compound  space group  system  method  remark  result
initially bare hexagonal La2O3(0001), after replacing 7.5 O per nm² by 2 F each  -  1.20 nm² cell  HSE06//r²SCAN+rVV10  a rebuilt layer, which a real surface needn't reach  E_vac(modified) − E_vac(unmodified), each relative to the potential deep in the slab -0.24 eV
β-Si3N4(0001) functionalized with NH2 at 6.0/nm² and NH at 6.0/nm²  -  band of the antisymmetric Si-N stretch of N bonded to Hf and two Si (one mode per cell) at the reacting site after the step N-HfCl(NH2)2* + NH3 → N-Hf(NH2)3* + HCl (earlier: HfCl4 binds at N-H and loses Cl as HCl, then NH3 replaces the grafted group's Cl with NH2, releasing HCl (twice)), 1.5 nm² cell  r²SCAN+rVV10  the product may have lower forms  average length of the bonds undergoing the stretching vibration 1.695 Å; k∥ (Cartesian, interatomic, along the bond) 20.7 eV/Å²; fraction of the band's vibrational character from the assigned motion 66 %
aqueous cleavage of the Si-As bond of SiF3-AsH2 (a cluster model of arsenic-doped silicon) by HF  -  3 further explicit waters, etchant at 1 mol/L, an alternative to the lowest path found, associative path  ωB97M-V/C-PCM//B3LYP-D4  this method missed its lab check; a structure keeps a stray imaginary mode  effective activation Gibbs energy at 25 °C (maximum rise above the lowest preceding minimum, reactants included) 58.2 kJ/mol
α-cristobalite SiO2(101) with 4.9 F per nm², after adding 0.6 HF per nm²  -  recoil ejection of OH from the surface, kick along the outward normal to the group OH as a whole, which has 1 O-Si bond to the surface and whose O lies 0.61 Å below the highest atom, 1.63 nm² cell at 0 K, one trajectory after a recoil of 8.219 eV  r²SCAN molecular dynamics  -  increase in potential energy at t = 5.74 fs 1.37 eV; increase in potential energy at t = 12.31 fs 3.15 eV; increase in potential energy at t = 20.28 fs 4.73 eV; increase in potential energy at t = 31.49 fs 5.88 eV; increase in potential energy at t = 47.81 fs 6.36 eV; increase in potential energy at t = 70.31 fs 6.90 eV
amorphous InGaO_x (In/Ga = 1/2)  -  In atom (neighbours O at 2.10, 2.10, 2.20, 2.21, 2.26 and 2.34 Å; nearest metal Ga at 3.08 Å; 4.64 Å from the defect) at an O vacancy holding one H (charge 0; as H on metal; the missing O was bonded to 1 In and 2 Ga; nearest metals Ga at 1.7 Å, In at 2.1 Å, Ga at 2.4 Å, In at 3.0 Å and Ga at 3.6 Å)  HSE06 on r²SCAN geometries  not checked against measurements; a learned potential made the glass; it may ionize in a larger cell; this method's Ga and In couplings were 30 to 70% too small in two measured radicals; the isotropic part lacks core polarization; this form is never the stable one in HSE06  isotropic part of the ¹¹⁵In hyperfine tensor 88.0 MHz; smallest-magnitude principal value of the ¹¹⁵In hyperfine tensor 85.0 MHz; principal hyperfine parameter Aii of ¹¹⁵In (second largest in magnitude) 86.0 MHz; ¹¹⁵In hyperfine coupling tensor principal component (largest in magnitude) 93.0 MHz
α-BeO  -  complex formed by substitutional B on the Be site and substitutional B on the Be site, in its lowest form at each charge  HSE06  not checked against measurements  ΔE_form at ε_vol = -1.5% (hydrostatic), q = -1, EF at VBM 174 meV; ΔE_form at ε_vol = +1.5% (hydrostatic), q = -1, EF at VBM -174 meV; change in defect formation energy at -2% biaxial strain in the (001) plane for charge state -1, with the Fermi level at the VBM 469 meV; change in defect formation energy at +2% biaxial strain in the (001) plane for charge state -1, with the Fermi level at the VBM -634 meV; change in defect formation energy at -1% strain under uniaxial stress along [100] for charge state -1, most favorable orientation, Fermi level at the VBM 13 meV; change in defect formation energy at +1% strain under uniaxial stress along [100] for charge state -1, most favorable orientation, Fermi level at the VBM -164 meV
bixbyite In2O3  Ia-3, cubic  interstitial Ni, charge +4, no free-carrier scattering, 1e20 defects/cm³  HSE06 (partly with r²SCAN force constants) + T-matrix and Boltzmann transport  the same calculation in r2SCAN missed its lab check on dopants that give free carriers; the defect's scattering is probably a little low  kL (T = 300 K, boundary scattering length 20 nm) 2.76 W/mK; kL (T = 300 K, boundary scattering length 100 nm) 3.87 W/mK; kL (T = 300 K, boundary scattering length 1000 nm) 5.95 W/mK
one extra Co atom in phosphosilicate glass whose P:Si atomic ratio is 1:8  -  charge +3, mean over cells' lowest sites  r2SCAN  the glass is a bond-switching model; charge or spin leaves the guest in some cells; an electronic state is unsure  Bader charge on the Co atom 1.64 e; total spin magnetic moment 3.5 Bohr magnetons
reaction Rh(MeCp)(chd)* + O* → Rh(cyclo[C(CH2)CHCHCHCH])(chd)* + OH* on Rh(111)  -  chd: 1,3-cyclohexadiene  harmonic transition-state theory on optB88-vdW//rev-vdW-DF2  the same calculation in rev-vdW-DF2 missed its lab check on barriers; an adsorbate's ring lies on the surface, and has nearly left its metal  log₁₀(k_−1/s⁻¹), reverse step, per site with θ = 1 for each reacting adsorbate, T = 300 °C -12.1
added Rh atom in a-Si2N2O  -  charge +1, Fermi level at mid-gap, mean over cells' lowest sites  HSE06 on r²SCAN geometries  not checked against measurements; a learned potential made the glass; the guest binds to a flaw of the glass in some cells  insertion energy relative to an isolated Rh atom -1.92 eV
aminated monoclinic HfO2(001), with 3.8 bridging NH2 and 3.8 bridging OH per nm²  -  band of the antisymmetric N-H stretch of NH2 bonded to two Hf (3 modes per cell) at the reacting site before the step N-H* + HfCl4 → N-HfCl3* + HCl, 1.1 nm² cell  PBEsol  not checked against measurements; rough, from few k-points  absolute IR intensity A per cell (E ∥ surface, both directions summed) 12 km/mol
amorphous InZnO_x (In/Zn = 1/2)  -  O atom (neighbours Zn at 1.97 Å (which has 4 O), Zn at 2.03 Å (4 O), In at 2.11 Å (5 O), In at 2.31 Å (6 O); 2.23 Å from the defect) at an O vacancy (charge +2; the missing O was bonded to 2 In and 2 Zn; nearest metals Zn at 1.7 Å, In at 2.2 Å, In at 2.3 Å, Zn at 2.9 Å and Zn at 3.2 Å)  r2SCAN  such values missed their lab check; a learned potential made the glass  ¹⁷O quadrupolar coupling constant C_Q 1.95 MHz; quadrupolar asymmetry parameter ηQ 0.83